Within EAM (force field), Ta3Au2 (space group I4/mmm) (remark: doubtful: it relaxed to a cell whose proportions differ from the given one's by over 8%) is found to have a frequency of the lowest Γ-point optical mode (negative values denote imaginary frequencies) of 69.44 cm^-1. Within PET-OMat-S (machine-learned potential), SrEu2Al6Ge6 (space group P-31m, trigonal) is found to have a frequency of the lowest Γ-point optical mode (negative values denote imaginary frequencies) of 66.48 cm^-1. Within PBEsol, U2Rh2Ga (space group P4/mbm) is found to have a frequency of the lowest Γ-point optical mode (negative values denote imaginary frequencies) of 58.23 cm^-1. PtCdIn (space group P4/nmm, tetragonal) was studied in PET-OMat-S (machine-learned potential), where its frequency of the lowest Γ-point optical mode (negative values denote imaginary frequencies) equals 60.39 cm^-1. Within PET-OMat-S (machine-learned potential), ScTi4In5 (space group P4/mmm, tetragonal) is found to have a frequency of the lowest Γ-point optical mode (negative values denote imaginary frequencies) of 48.02 cm^-1. C2H3AuClN (space group P21/m, monoclinic) (under 2 GPa pressure) was studied in rVV10, where its frequency of the lowest Γ-point optical mode (negative values denote imaginary frequencies) equals 27.93 cm^-1. Within rVV10, C12H4N4S3 (space group Pna21, orthorhombic) (under 1.5 GPa pressure) is found to have a frequency of the lowest Γ-point optical mode (negative values denote imaginary frequencies) of 26.82 cm^-1. Mn7Os (space group I4/mmm, tetragonal) was studied in SevenNet-0 (machine-learned potential), where its frequency of the lowest Γ-point optical mode (negative values denote imaginary frequencies) equals 91.35 cm^-1. Within PBEsol, Sr2Ti2Sb2OF2 (space group I4/mmm, tetragonal) is found to have a frequency of the lowest Γ-point optical mode (negative values denote imaginary frequencies) of 77.76 cm^-1. Y3Pd2In7 (space group R-3m, rhombohedral) was studied in MACE-MPA-0 (machine-learned potential), where its frequency of the lowest Γ-point optical mode (negative values denote imaginary frequencies) equals -44.30 cm^-1. Mg3MnN2O (space group P4/mmm, tetragonal) was studied in CHGNet 0.3.0 (machine-learned potential), where its frequency of the lowest Γ-point optical mode (negative values denote imaginary frequencies) equals -81.74 cm^-1. TaPtCoZn (space group F-43m) was studied in PET-OMat-S (machine-learned potential) (remark: not the ground state), where its frequency of the lowest Γ-point optical mode (negative values denote imaginary frequencies) equals 143.4 cm^-1. Within SevenNet-0 (machine-learned potential), Pt12CuNi2 (space group I4/m, tetragonal) is found to have a frequency of the lowest Γ-point optical mode (negative values denote imaginary frequencies) of 58.00 cm^-1. Within PBEsol, LiTiCoSn (space group F-43m, cubic) is found to have a frequency of the lowest Γ-point optical mode (negative values denote imaginary frequencies) of 209.8 cm^-1, an average ε_∞ of 22.91, an isotropically averaged refractive index n(λ → ∞) of 4.786 and a refractive index difference n_e − n_o of 0.000. BaZrN2 (space group R-3m, rhombohedral) was studied in HISS, where its frequency of the lowest Γ-point optical mode (negative values denote imaginary frequencies) equals 18.91 cm^-1. RuIr4Si5 (space group Cmmm) was studied in PET-OMat-S (machine-learned potential), where its frequency of the lowest Γ-point optical mode (negative values denote imaginary frequencies) equals -58.30 cm^-1. InV4NiSe8 (space group F-43m, cubic) was studied in PET-OMat-S (machine-learned potential), where its frequency of the lowest Γ-point optical mode (negative values denote imaginary frequencies) equals 82.10 cm^-1. IAtCl2 (space group P-1, triclinic) was studied in PET-MAD-S 1.6+D3(BJ) (machine-learned potential), where its frequency of the lowest Γ-point optical mode (negative values denote imaginary frequencies) equals 28.18 cm^-1. Within SevenNet-0 (machine-learned potential), Y2Pd12BiAs (space group I4/mmm, tetragonal) is found to have a frequency of the lowest Γ-point optical mode (negative values denote imaginary frequencies) of -48.33 cm^-1. Within PBEsol, YUO4 (space group I41/amd, tetragonal) is found to have a frequency of the lowest Γ-point optical mode (negative values denote imaginary frequencies) of 130.0 cm^-1. CoPd5Si3 (space group I-4m2, tetragonal) was studied in r2SCAN, where its frequency of the lowest Γ-point optical mode (negative values denote imaginary frequencies) equals 84.60 cm^-1. Sc3FeIn (space group Pm-3m, cubic) was studied in r2SCAN, where its frequency of the lowest Γ-point optical mode (negative values denote imaginary frequencies) equals 63.38 cm^-1. In2ScAl5N8 (space group Cm) was studied in PBEsol, where its frequency of the lowest Γ-point optical mode (negative values denote imaginary frequencies) equals 93.27 cm^-1, its average ε_∞ equals 5.609 and its isotropically averaged refractive index n(λ → ∞) equals 2.368. Ti2N2S (space group Cmc21, orthorhombic) (uniaxially strained by +2% along [001], zero transverse strain) was studied in r2SCAN, where its frequency of the lowest Γ-point optical mode (negative values denote imaginary frequencies) equals 77.00 cm^-1, its average ε_∞ equals 7.118 and its isotropically averaged refractive index n(λ → ∞) equals 2.668. Cu2CdSnTe4 (space group Pmm2, orthorhombic) was studied in PET-MAD-S 1.6 (machine-learned potential), where its frequency of the lowest Γ-point optical mode (negative values denote imaginary frequencies) equals 38.33 cm^-1. C4H5BrN2O (space group P-1) (at 2 GPa) was studied in rVV10, where its frequency of the lowest Γ-point optical mode (negative values denote imaginary frequencies) equals 44.30 cm^-1. Within SevenNet-l3i5 (machine-learned potential), UAsS (space group I4/mmm) is found to have a frequency of the lowest Γ-point optical mode (negative values denote imaginary frequencies) of 61.68 cm^-1. GeSi5 (space group P-3m1, trigonal) (uniaxial strain ∥ [0001]: -1%) was studied in CHGNet 0.3.0 (machine-learned potential), where its frequency of the lowest Γ-point optical mode (negative values denote imaginary frequencies) equals 33.89 cm^-1. InPd2SnBi (space group C2/m, monoclinic) was studied in PBEsol, where its frequency of the lowest Γ-point optical mode (negative values denote imaginary frequencies) equals 42.86 cm^-1. Within PET-OMat-S (machine-learned potential), ZrP (zirconium monophosphide) (space group P63/mmc, hexagonal) is found to have a frequency of the lowest Γ-point optical mode (negative values denote imaginary frequencies) of 150.2 cm^-1. HfZrPtSe6 (space group Cm, monoclinic) was studied in rVV10, where its frequency of the lowest Γ-point optical mode (negative values denote imaginary frequencies) equals 45.31 cm^-1. CaZnPH (space group P63mc, hexagonal) was studied in SevenNet-l3i5 (machine-learned potential), where its frequency of the lowest Γ-point optical mode (negative values denote imaginary frequencies) equals 76.32 cm^-1.